Simulation summary

## the gas-phase oxidative addition IrH(PF3)3 + HI → IrH2I(PF3)3
ωB97X-D3(BJ) results
r(I···H) in the product (cleaved bond): 3.20 Å
product Mayer bond order for the broken iodine–hydrogen bond: 0.00
interatomic distance R(Ir-I) of the newly created bond in the product: 2.71 Å
Mayer bond order of the new Ir-I bond in the product: 0.61
interatomic distance R(Ir-H) of the newly created bond in the product: 1.62 Å
Mayer bond order of the new Ir-H bond in the product: 0.74